First-principles data

When an O atom (neighbours Ga at 1.88 Å (which has 4 O), In at 2.04 Å (4 O), In at 2.19 Å (4 O); 3.09 Å from the defect) at an O vacancy (charge +2; the missing O was bonded to 1 In, 1 Ga and 1 Zn; nearest metals In at 2.4 Å, Zn at 2.5 Å, Ga at 3.0 Å, Ga at 3.4 Å and Zn at 3.8 Å) in underdense amorphous InGaZnO₄ of density 4.75 g/cm³ is calculated with LAK ΔSCF on r2SCAN geometries (remark: not checked against measurements; a learned potential made the glass; includes a lasting rearrangement of the glass; without the cell's charged background, about 0.2 eV higher per unit of positive charge), the XPS chemical shift ΔE_b of the O 1s level relative to its mean in the defect-free film is 0.52 eV.
We ran DFT (r2SCAN) on an extra ruthenium atom in CH₂-bridged organosilicate glass (SiCOH) with a CH₂ bridge fraction of 0.25 (charge state 0, averaged over the lowest-energy site in each cell) (remark: this method missed its lab check; the glass is a bond-switching model) and found that its shortest interatomic distance from Ru is 1.82 Å.
When the gas-phase dissociative electron attachment e⁻ + MgCl(OMe) → MgCl + OCH3⁻ is calculated with PBE0-D3(BJ)//ωB97X-D3(BJ) (remark: not checked against measurements), the E_th (thermochemical, 0 K) is 2.36 eV.
We ran ωB97M-V//ωB97X-D3(BJ) on the gas-phase dissociation GaMe(OH)2⁺ → GaMe(OH) + OH⁺ (remark: not checked against measurements) and found that its D(0 K) is 7.41 eV.
We ran B2GP-PLYP-D3(BJ)//ωB97X-D3(BJ) on the gas-phase dissociative ionization e⁻ + SeEtF → SeEt + F⁺ + 2 e⁻ (remark: not checked against measurements) and found that its E_th (thermochemical, 0 K) is 20.78 eV.
We ran r2SCAN ΔSCF on r2SCAN+rVV10 geometries on a C atom (in C4F3; bonded to C, and to 2 Ru and Al of the surface) of reacted hexafluorobutadiene (split into 3 × F (on Al and Ru) and C4F3 (on Al and Ru)) on bare (110) face of RuAl (adsorbed at a surface density of 1.00 × 10¹⁴ per cm²) (remark: its lab check passed, but had no case like this; other products may be lower) and found that its Fermi-referenced C 1s XPS binding energy calibrated to a single measured peak is 283.26 eV.
We ran r2SCAN with a full core hole on an O atom (neighbours Ga at 1.87 Å (which has 5 O), Zn at 1.94 Å (4 O), In at 2.19 Å (6 O)) in amorphous InGaZnO_x (In/Ga/Zn molar ratio 2/2/1) (undefected host, quenched structure no. 4, broadening width 1 eV, energies corrected to reproduce the experimental peak in ZnO) (remark: not checked against measurements; a learned potential made the glass) and found that its O K-edge XAS peak cross-section (1st of 2 peaks) is 0.83 Mb and its σ_abs at O K-edge peak 2 of 2 is 0.80 Mb.
We ran RPBE//rev-vdW-DF2 on Co(acac) adsorbed on Co/Si-terminated CoSi(100) (acac: acetylacetonate) (remark: the same calculation in rev-vdW-DF2 missed its lab check) and found that its formation energy referenced to solid Co and gas-phase CH₄, H₂O and H₂ is 6.43 eV.
We ran r2SCAN ΔSCF on a silicon dopant on an aluminum site in alpha-Al₂O₃ (charge -1, atom: O with 1 Si at 1.72 Å and 3 Al at 1.94 to 2.06 Å, 1.7 Å from the defect) (remark: such values missed their lab check) and found that its O 1s core-level shift relative to the perfect crystal is 0.24 eV, its O 1s initial-state CLS vs. defect-free bulk is 0.57 eV and its final-state contribution to the O 1s core-level shift relative to the perfect crystal is -0.33 eV.
We ran B3LYP-D4/C-PCM on the third transition state in the aqueous cleavage of the Si-N bond of SiH2(NH2)-NHSiH3 (a cluster model of hydrogen-rich nitride or polysilazane) by HF with H3O⁺ (3 further explicit waters, etchant at 1 mol/L, its parts already together, associative path; at this point: Si-F forms and H transfer) and found that its distance between the central Si and the leaving N is 2.038 Å, its imaginary frequency magnitude is 146 cm^-1, its forming Si–F bond distance is 2.361 Å and its angle between the forming bond and the leaving-group bond is 84 degrees.
We ran DFT (r2SCAN) on tetragonal Mg (space group I4/mmm) (remark: not checked against measurements; in this method it relaxed into a higher symmetry; the lattice has imaginary phonons at 295 K in one or more functionals) and found that its a-axis ρ₀λ figure of merit in the constant-mean-free-path approximation is 8.15 ×10⁻¹⁶ Ω m², its ρ₀λ product along c (constant mean free path approximation) is 8.19 ×10⁻¹⁶ Ω m² and its ρλ averaged over directions at constant λ is 8.16 ×10⁻¹⁶ Ω m².
We ran rev-vdW-DF2 on Mg in place of one Ir atom 0.6 Å below the Si-terminated IrSi(011) surface (axes b < a < c, Mg relaxes off the site) (remark: this method missed its lab check on pure metals) and found that its reaction energy ΔE for host + Mg(s) → Mg-substituted host + Ir(s) is -0.04 eV and its impurity segregation energy, E(this site) − E(same site type 3.5 Å deep) is -0.55 eV.
When titanium in an interstitial position in orthorhombic HfO₂ (space group Pca2₁) (under the most favourable growth conditions for the dopant, Δμ_Ti = -0.22 eV relative to the elemental phase) is calculated with r2SCAN with HSE06 band edges (remark: a lower state may be missing; not checked against measurements), the E_form (E_F at midgap) is 2.02 eV.
When Ag replacing Mo at the peak of the γ-surface path for a 1/2[1-11] displacement on (110) in cubic Mo (space group Im-3m) is calculated with RPBE on r2SCAN geometries (remark: not checked against measurements), the ΔE_seg (site adjacent to the fault plane, nearest position, negative = segregation favored) is -0.802 eV.
When Co solute at the Σ5(210)[001] STGB in bcc Nb (0.98 nm² per solute atom) is calculated with DFT (r2SCAN) (remark: not checked against measurements; the two sides sheared, so it depends on the coverage), the FS segregation energy with the solute staying at the site exposed by cleavage, substitutional site in bulk Nb as zero (negative = bound) is 0.01 eV.
We ran DFT (r2SCAN) on Si-site Cu at the commensurate tetragonal MoSi₂(110)/TiN(111) heterointerface, Ti-terminated on the TiN side (solute coverage 1 atom per 0.71 nm², 4:9 coincidence cell, 0.1° rotation, TiN strained 0.9% and 0.6%) (remark: not checked against measurements; an idealized interface, with no sites tried inside the TiN) and found that its segregation energy at the most stable site, relative to a substitutional site in bulk MoSi₂ (negative = favorable segregation) is -0.69 eV.
When gaseous Mn(OAc)2⁺ (cation of: bis(acetato)manganese) is calculated with ωB97M-V//ωB97X-D3(BJ), the multiplicity of the electronic ground state is 5.
We ran r2SCAN+rVV10 on the band of the symmetric N-H stretch of NH2 bonded to Si (4 modes per cell) at the reacting site before the step N-H* + MoO2Cl2 → N-MoO2Cl* + HCl on Si(100)-(2×1), with one NH2 and one H on each dimer, and every NH2 on the same side of the row (1.2 nm² cell) and found that its ω_harm (intensity-weighted mean) is 3477 cm^-1, its band position with Morse anharmonic correction is 3318 cm^-1 and its harmonic vibrational frequency upon H-to-D isotopic substitution is 2513 cm^-1.
When the gas-phase reaction InCl2(NHEt) → InHCl2 + HN=CHMe is calculated with transition-state theory on r2SCAN-D4//PBE0-D3(BJ) (remark: not checked against measurements), the log10[k∞(200 °C)/s⁻¹] is -2.1, the log10[k∞(300 °C)/s⁻¹] is 0.6 and the log10[k∞(400 °C)/s⁻¹] is 2.5.
When an O atom (bonded to 1 In and 2 Ga at 1.87 to 2.09 Å) in amorphous In-Ga-Zn oxide (In:Ga:Zn = 1:2:1) (defect-free, quenched sample 3) is calculated with r2SCAN with semicore states (remark: such values missed their lab check; a learned potential made the glass), the ¹⁷O quadrupolar coupling constant C_Q is 4.98 MHz.
We ran DFT (r2SCAN) on an O atom (bonded to 1 In, 1 Ga and 2 Zn; 3.89 Å from the defect) at an O vacancy (charge 0; the missing O was bonded to 2 Ga and 1 Zn; nearest metals Ga at 1.4 Å, Ga at 1.7 Å, Zn at 2.0 Å, Zn at 3.0 Å and In at 3.2 Å) in amorphous InGaZnO_x (In/Ga/Zn molar ratio 2/1/2) (remark: not checked against measurements; a learned potential made the glass; with the core hole its sign may differ) and found that its ΔE_B(O 1s, initial state) with respect to the pristine-film O average is 0.09 eV and its O 1s binding energy shift without final-state effects, relative to the same atom in the absence of the defect is 0.03 eV.
When the gas-phase dissociative electron attachment e⁻ + Si(GeH3)(OMe)3 → Si(GeH3)(OMe)2 + OCH3⁻ is calculated with B2GP-PLYP-D3(BJ)//ωB97X-D3(BJ) (remark: not checked against measurements), the E_th (thermochemical, 0 K) is 3.55 eV.
We ran HSE06 on r2SCAN geometries on an O atom (bonded to 3 Ga at 1.78 to 2.11 Å) in amorphous Ga-Zn oxide (Ga:Zn = 5:1) (defect-free, quenched sample 1) (remark: such values missed their lab check; a learned potential made the glass) and found that its ¹⁷O quadrupolar coupling constant C_Q is 5.40 MHz.
We ran DFT-PBEsol on the contact between the (111) face of face-centered cubic rhodium and the (0001) face of VSi₂ in the C40 structure (bottom layer first, 3 lower to 1 upper surface cells, strain at most 1.4%, close-packed rows parallel) (remark: the same calculation in r2SCAN missed its lab check; an idealized interface) and found that its work of adhesion between lower Rh and upper VSi₂ is 5.30 J m⁻².
When the aqueous hydrolysis of the Si-N bond of SiF₃-NHSiH₃ (Si3N4 cluster model) assisted by ethylenediamine (EDA) (3 additional explicit H₂O, etchant at 1 mol L⁻¹, associative reaction path) is calculated with B3LYP-D4/C-PCM (remark: this method missed its lab check; another path, with a much lower barrier, may be taken instead; ωB97M-V's Si-N barriers are far below those from measured etch rates), the free-energy increase ΔG at 25 °C between the two states identified by ωB97M-V as setting the barrier is 48.5 kJ mol⁻¹.
We ran transition-state theory on rev-vdW-DF2//r2SCAN+rVV10 on the reaction O-SiMe3* + NH2 → O-SiMe2(CH2)* + NH3 (hydrogen abstraction by a radical; following O-H* + SiMe3(NMe2) → O-SiMe3* + HNMe2; the grafted Si is bonded to one O of the surface) on α-cristobalite SiO₂(101) with 4.9 single Si-OH groups per nm² (A = 1.63 nm² per surface cell) (remark: not checked against measurements; depends on whether the radical takes a hydrogen bond) and found that its decadic logarithm of the rate per available site in 1/s, from the gas phase over the barrier, at 1 Torr and 100 °C is 3.2, its decadic logarithm of the rate per available site in 1/s, from the gas phase over the barrier, at 1 Torr and 200 °C is 3.2, its decadic logarithm of the rate per available site in 1/s, from the gas phase over the barrier, at 1 Torr and 300 °C is 3.2, its decadic logarithm of the rate per available site in 1/s, from the gas phase over the barrier, at 1 Torr and 400 °C is 3.3, its log10 k (s⁻¹) for barrier crossing from the adsorbed state, 100 °C is 8.2 and its log10 k (s⁻¹) for barrier crossing from the adsorbed state, 200 °C is 9.2.
When off-center substitutional H at the Ru site in cubic RuSi (space group Pm-3m) is calculated with RPBE (remark: not checked against measurements), the ΔE_f relative to the most stable H site (Ru-rich limit set by E_f = 0 for a native defect) is 1.30 eV, the ΔE_f relative to the most stable H site (Si-rich limit set by E_f = 0 for a native defect) is 0.00 eV and the formation energy above that of the most favorable H site, for chemical potentials at the middle of their allowed range is 0.05 eV.
We ran ωB97M-V/SMD//B3LYP-D4 on the fourth intermediate in the aqueous oxidation of the Ge-H bond of GeF3-H by HO2⁻ (3 further explicit waters, etchant at 1 mol/L, multistep oxidation; at this point: adduct) and found that its Wiberg index of the scissile Ge–H bond to the leaving group is 0.82, its central Ge atomic charge (IAO) is 1.51 e and its IAO partial charge of the leaving hydrogen atom is -0.19 e.
When the gas-phase reaction H2O2 → H2 + O2 is calculated with ωB97M-V//PBE0-D3(BJ) (remark: not checked against measurements), the heat of reaction, ΔH, at 298 K is 130.4 kJ mol⁻¹.
We ran rev-vdW-DF2 on r2SCAN+rVV10 geometries on the reaction Si-CH3 + H2O → Si-OH + CH4 of one molecule with one Si-CH3 bond in hydrogenated amorphous silicon carbonitride (SiCN:H) with 39% H (modelled as Si36N22C28H54) (at one 1.86 Å bond picked as typical, with the attacked Si bonded to 2 N and 2 C, and the leaving C to 3 H and 1 Si at angles of 110°, 110° and 113° to the bond) (remark: not checked against measurements; the glass is a bond-switching model) and found that its pre-reactive complex energy relative to the separated reactants (free molecule and empty glass) is -0.47 eV.
We ran scalar-relativistic LDA on an isolated system of one neutral nitrogen atom and one neutral argon atom (state: lowest found, energy reference: free atoms) (remark: not checked against measurements) and found that its potential energy of interaction with the atoms 1.4 Å apart is 3.818 eV, its potential energy of interaction with the atoms 1.5 Å apart is 2.851 eV, its potential energy of interaction with the atoms 1.6 Å apart is 2.324 eV, its potential energy of interaction with the atoms 1.8 Å apart is 1.958 eV, its potential energy of interaction with the atoms 2 Å apart is 1.021 eV and its potential energy of interaction with the atoms 2.2 Å apart is 0.418 eV.
When a Zn atom (neighbours O at 1.95, 1.97, 2.05 and 2.43 Å; nearest metal Ga at 2.70 Å; 1.87 Å from the defect) at an O vacancy holding one H (charge 0; as H on metal; the missing O was bonded to 2 Ga and 1 Zn; nearest metals Ga at 1.7 Å, Zn at 1.9 Å, Ga at 1.9 Å, Ga at 2.9 Å and Zn at 3.5 Å) in amorphous InGaZnO_x (In/Ga/Zn molar ratio 1/3/2) is calculated with DFT (r2SCAN) (remark: not checked against measurements; a learned potential made the glass; the isotropic part lacks core polarization; this form is never the stable one in HSE06), the zinc-67 isotropic hyperfine constant is 164 MHz, the smallest-magnitude principal value of the ⁶⁷Zn hyperfine tensor is 152 MHz, the intermediate-magnitude principal value of the ⁶⁷Zn hyperfine tensor is 154 MHz and the largest-magnitude principal value of the ⁶⁷Zn hyperfine tensor is 184 MHz.